Simulation summary

Y5Sc4In4 (101) surface [I4/m], 8.8 Å thick by HSE06 -> electron work function 3.28 eV
Hf2TiN [Immm], (010) surface, 6.1 Å film by PBEsol -> electron work function 3.43 eV
tetragonal GeP (110) surface, 12.5 Å thick by HSE06 (remark: doubtful) -> electron work function 4.50 eV
Pt7AlGe2 (100) surface [I4/mmm], 4.0 Å thick by N12 -> electron work function 4.74 eV
Sc3Cu2 (110) surface [P4/mmm], 9.1 Å thick by PBEsol -> electron work function 3.41 eV
La3FeC3 [Cmcm], (001) surface, 13.6 Å film by HSE12s (remark: doubtful) -> electron work function 2.96 eV
Ir2AuZn3 (110) surface [P4/mmm], 4.4 Å thick by r2SCAN -> electron work function 4.81 eV
ZrPdSi (10-10) surface [P-62m], 11.4 Å thick by PBEsol -> electron work function 3.33 eV
Ba2ZnAl (11-20) surface [R3m], 8.9 Å thick by r²SCAN+SOC -> electron work function 2.58 eV
ScW [P4/nmm], (101) surface, 11.8 Å film by HISS -> electron work function 3.80 eV
WReSSe3 [Pmn21], ultrathin sheet, 2 monolayers by LDA (remark: doubtful: the cells may differ in a second way, such as a distortion that only some of them made, so their differences needn't come from the stated change) -> electron work function 4.51 eV
SrPdMnGe2 [I-4m2], (100) surface, 4.3 Å film by LDA+SOC -> electron work function 3.61 eV